{"formula": "ScInN2", "sg": "P-4m2, tetragonal", "xc": "rSCAN", "mean atomic volume [A^3/atom]": 15.0}
{"formula": "Hf2PdSb3", "sg": "P-4m2, tetragonal", "xc": "DFT (PBEsol)", "mean atomic volume [A^3/atom]": 21.5}
{"formula": "MnNiSe2", "sg": "P-4m2, tetragonal", "xc": "SCAN+rVV10", "remark": "doubtful: it relaxed to a cell whose proportions differ from the given one's by over 8%", "mean atomic volume [A^3/atom]": 20.5}
{"formula": "NaLi2YP2", "sg": "P-3m1", "xc": "HSE06 hybrid DFT", "mean atomic volume [A^3/atom]": 17.5}